DFT results

B2GP-PLYP-D3(BJ)//ωB97X-D3(BJ) run on gaseous Pt(CO)2(OH2), name: aquadicarbonylplatinum (remark: not checked against measurements; a structure keeps a stray imaginary mode) finished: AIE = 8.09 eV
CCSD(T)//ωB97X-D3(BJ) run on gaseous MoF4Cl, name: chlorotetrafluoromolybdenum (remark: not checked against measurements) finished: AIE = 9.77 eV, vertical electron affinity = 2.72 eV, electron affinity (adiabatic) = 3.66 eV, first VDE of the corresponding monoanion = 4.17 eV
r²SCAN-D4//ωB97X-D3(BJ) run on gaseous SMe, name: methanethiyl radical finished: AIE = 9.08 eV
ωB97M-V//ωB97X-D3(BJ) run on gaseous Si(SiH3)F2, name: difluoro(silyl)silicon finished: AIE = 7.33 eV
r²SCAN-D4//ωB97X-D3(BJ) run on gaseous RhFCl2, name: dichlorofluororhodium (remark: not checked against measurements; a ground state's spin is unsure) finished: AIE = 10.05 eV, electron affinity (adiabatic) = 3.46 eV, first VDE of the corresponding monoanion = 4.11 eV
CCSD(T)//ωB97X-D3(BJ) run on gaseous RhOI, name: iodooxorhodium (remark: not checked against measurements; a ground state's spin is unsure) finished: AIE = 9.13 eV
r²SCAN-D4//ωB97X-D3(BJ) run on gaseous GeBr2I2, name: dibromodiiodogermane (remark: not checked against measurements) finished: AIE = 9.22 eV, electron affinity (adiabatic) = 2.70 eV
r²SCAN-D4//ωB97X-D3(BJ) run on gaseous CH3F, name: fluoromethane finished: AIE = 12.07 eV
ωB97M-V//ωB97X-D3(BJ) run on gaseous ZnEt(NH3), name: ammine(ethyl)zinc (remark: not checked against measurements) finished: AIE = 4.91 eV
ωB97M-V//ωB97X-D3(BJ) run on gaseous HI, name: hydrogen iodide (remark: not checked against measurements) finished: AIE = 10.20 eV, adiabatic electron affinity (optimised anion fragmented but still loosely held together) = 0.16 eV, VDE (fragmented anion, loosely held together) = 2.22 eV
r²SCAN-D4//ωB97X-D3(BJ) run on gaseous CoI2, name: cobalt diiodide (remark: not checked against measurements; a ground state's spin is unsure) finished: AIE = 8.83 eV
ωB97M-V//ωB97X-D3(BJ) run on gaseous C5H5 (SMILES [C]1=CC=CC1) (remark: not checked against measurements; a ground state's spin is unsure) finished: AIE = 8.22 eV
PBE0-D3(BJ)//ωB97X-D3(BJ) run on gaseous Te(NH2)(NEtMe), name: amido(ethylmethylamido)tellurium (remark: not checked against measurements; the ion is at best metastable) finished: AIE = 6.95 eV
B2GP-PLYP-D3(BJ)//ωB97X-D3(BJ) run on gaseous OF2, name: oxygen difluoride finished: AIE = 13.10 eV
CCSD(T)//ωB97X-D3(BJ) run on gaseous MePO3H2, name: methylphosphonic acid (remark: not checked against measurements) finished: AIE = 10.29 eV
r²SCAN-D4//ωB97X-D3(BJ) run on gaseous RhS2, name: rhodium disulfide (remark: not checked against measurements; a ground state's spin is unsure; a species has a lower, rearranged form) finished: adiabatic ionisation potential (AIP) for forming the rearranged cation = 7.63 eV, vertical electron affinity = 2.56 eV